clean Ru(0001), reaction [C5H7O2]* + Ru(chd)(CO)3 → [C5H7O2]Ru(chd)(CO)2* + CO (Ru(chd)(CO)3 = tricarbonyl(1,3-cyclohexadiene)ruthenium) at a full inhibitor layer of acetylacetone (enol) (bound by Hacac → C5H7O2* + ½ H2; 2.5 per nm²), less one molecule per cell,, 1.57 nm² cell, gas at 10 Pa by transition-state theory on optB88-vdW//r2SCAN+rVV10 (remark: not checked against measurements; an unconfirmed saddle; the product can fall back, so it assumes a further step that takes 1 s; with estimated vibrations) => log10 of the net rate per site in s⁻¹ at 150 °C, for this reaction in the absence of competing ones -15.5, log10 of the net rate per site in s⁻¹ at 250 °C, for this reaction in the absence of competing ones -12.1, log10 of the net rate per site in s⁻¹ at 350 °C, for this reaction in the absence of competing ones -7.6